r2SCAN+rVV10 gives (1-ethyl-1,4-cyclohexadiene)(ethylbenzene)ruthenium adsorbed on a full inhibitor layer of trimethoxy(propyl)silane (bound by Si(nPr)(OMe)3 → SiC5H13O2* + CH3O*; 1.7 per nm²), less one molecule per cell, on TiN(100) (clean surface) (1.78 nm² cell) a nearest-neighbor distance from the molecule's H to surface Ti of 2.50 Å, a Ru height of the precursor above the pristine layer's top heavy atom of 0.6 Å and a net charge of the adsorbed molecule by Bader charge analysis of -0.05 e.